Calculated properties

CoPt2Si3 in P2_1/m
functional: PBEsol
mean atomic volume: 13.2 Å³/atom

Cd4At7Cl in P1
functional: HSE06
me*: 0.27 m₀

InGa6AlN8 in P-4m2, neutral Al-on-Ga antisite (site 1 of 2), 32-atom cell, from the pure elements
functional: HSE06
remark: doubtful: it includes the strain energy of another functional's geometry
energy of formation: -1.84 eV

copper monoxide in P4_2/mmc
functional: HSE06
remark: doubtful: a missing or small moment may come from starting with too little spin, or none
DOS near EF (about ±0.4 eV): 0.385 states/eV per atom

InGaAs2(100) in P-4m2, 10.4 Å thick film
functional: PBEsol
γ_surf: 0.59 J m⁻²

Hf6CrSn2 in P-62m
functional: LDA
remark: doubtful: it includes the strain energy of another functional's geometry
enthalpy of formation: -0.27 eV per atom

eta-Ti4Ni2O, Fe_{Ni}, 1 out of 8
functional: r²SCAN+rVV10
substitution energy: 0.75 eV

SrGa6 in P4/mmm, Sr_{i} (q = 0), 28-atom supercell, Sr-rich conditions
functional: HSE06
remark: doubtful: it includes the strain energy of another functional's geometry
energy of formation: 3.70 eV

CaCu3 in R-3m, Hf_{Ca}, 1 out of 8
functional: r2SCAN
substitution energy: 1.25 eV

Cs2PdS2 in Immm
functional: HSE12s
computed Eg (direct): 2.764 eV

MgFeCo3O8 in R-3m, neutral O vacancy (4-fold site), 26-atom cell, from the pure elements
functional: PBEsol
energy of formation: 2.96 eV

Zr3Ti3Au2 in Pmm2
functional: r2SCAN
DOS near EF (about ±0.4 eV): 0.992 states/eV per atom

WMo2VS8 in P3m1, v_{S} (q = 0) (site 2 of 8), 36-atom host supercell
functional: r²SCAN+D3(BJ)
DOS near EF (about ±0.4 eV): 0.137 states/eV per atom
spin polarization near EF: -10.50 %
net μ_spin per cell: 1.113 μ_B
maximum local spin moment: 0.317 μ_B

CdSnZnO3(010) in P2_1/m, 4.4 Å thick film
functional: LDA
ionization potential: 5.55 eV

BaFeO3 in Pm-3m, Rb_{Ba}, 1 out of 7
functional: r2SCAN
DOS near EF (about ±0.4 eV): 0.192 states/eV per atom
spin polarization near EF: 9.22 %
net μ_spin per cell: 26.96 μ_B
maximum local spin moment: 3.367 μ_B

VW3CN3 in P3m1, N_{i} (q = 0), 32-atom host supercell
functional: HSE06
DOS near EF (about ±0.4 eV): 0.234 states/eV per atom

TlCrC2O6 in R-3, neutral C vacancy, 30-atom cell
functional: PBEsol+DMFT
largest lasting magnetic moment of any d shell in the paramagnetic regime: 1.996 μ_B
largest equal-time local magnetic moment of any d shell: 2.378 μ_B

CsHg2GaTe4(001) in I222, 18.9 Å thick film
functional: HSE06
computed Eg: 2.16 eV

La2ZnPtO6 in R-3, neutral La vacancy, 30-atom cell, from the pure elements
functional: r²SCAN+rVV10
energy of formation: 11.96 eV

Zr2FeSi2(010) in C2/m, 3.9 Å thick film
functional: r2SCAN
remark: doubtful: the cells may be in different spin or electronic states, so their differences needn't come from the stated change
E_vac − EF: 4.20 eV

Ti6C2N in P4_2/mnm
functional: SevenNet-0 (machine-learned potential)
enthalpy of formation: -0.97 eV per atom

Zr3CoRh2Cu3Si6 in F222
functional: AM05
remark: doubtful: it includes the strain energy of another functional's geometry
enthalpy of formation: -0.78 eV per atom

AlGa4N3As2 in P1
functional: PET-OMat-S+D3(BJ) (machine-learned potential)
enthalpy of formation: -0.39 eV per atom

CaBi2ZrO6 in R3, V_{Bi} (q = 0) (site 1 of 2), 30-atom supercell, referenced to the pure elements
functional: HSE06
energy of formation: 5.08 eV